Computed values

ordered Mg0.75Cd0.25O (Pmmm) by LDA (VWN) → calculated min. direct gap 2.704 eV